{"compound": "CdSnSe₂", "space_group": "P4/mmm", "method": "HSE06 hybrid DFT", "remark": "doubtful: it includes the strain energy of another functional's geometry", "mixing enthalpy with respect to Fm3̄m CdSe and Fm3̄m SnSe [meV atom⁻¹]": 17.24}